Compound; Space group; Theory; Enthalpy of formation [eV/atom]
orthorhombic trigallium heptachloride (Ga3Cl7); Pna21, orthorhombic; r²SCAN+rVV10; -1.29
orthorhombic IrTa2B2; Immm, orthorhombic; r2SCAN; -0.76
rhombohedral TiHf3CaSe8; R-3m, rhombohedral; r²SCAN+rVV10; -1.62
monoclinic PtRh6V2; C2/m, monoclinic; r2SCAN; -0.33
hexagonal Ga3Ir2Hf3; P-62m, hexagonal; r2SCAN; -0.74
orthorhombic PdFr2Po2; Immm, orthorhombic; r²SCAN+rVV10; -0.75
rhombohedral MgSi2; R-3m, rhombohedral; r2SCAN; 0.03
Li4SnS4; Pnma; r2SCAN; -1.21